Calculated properties

compound, symmetry, system, theory, average nearest-neighbor distance [Å], shortest O nearest-neighbour distance [Å], largest O–ligand distance in the first coordination shell [Å]
Ba1 O6 Sn3 Sr2, No. 5, "under biaxial strain of -3.6% in the (001) plane, other dimensions fixed", r²SCAN, 2.175, 2.033, 2.515